First-principles data

Crystal; Symmetry; System; Theory; Remark; Result
CH2CHC adsorbed on Co/Si-terminated CoSi(100) precovered with 9.4 SiCl per nm²; -; 1.17 nm² cell; RPBE//rev-vdW-DF2; "the same calculation in rev-vdW-DF2 missed its lab check on clean surfaces; the layer rearranges into a higher form than its reference, and a lower one may exist"; "E_f (vs. CH4(g), H2(g)) 7.77 eV; adsorption energy relative to that on the clean surface (positive = destabilized) 3.46 eV"
tetragonal pentatungsten trisilicide (W5Si3); I4/mcm, #140; tungsten monovacancy (VW), the 4b W site; PBEsol + defect scattering theory; "not checked against measurements; spin-orbit coupling would change it"; isotropic average of the dilute-limit defect resistivity per at.% 45.5 μΩ cm per at.%